Computed values

Q: What does rev-vdW-DF2 give for surface-bound C2 on IrSi (011) in the b < a < c axis setting, Si-terminated?
A: The net Bader charge of the adsorbate is -1.11 e, the Δφ on adsorption at 1.57 nm² per adsorbate is 0.14 eV and the upper end of the adsorbate's harmonic vibrational spectrum is 1707 cm^-1.

Task: estimate the RPBE//rev-vdW-DF2 result for the bond-breaking step NH₃* → NH₂* + H* on bromine-precovered molybdenum (110), 6.2 Br nm⁻² (A = 1.12 nm²) (remark: not checked against measurements).
Answer: energy of reaction with all species adsorbed separately -0.43 eV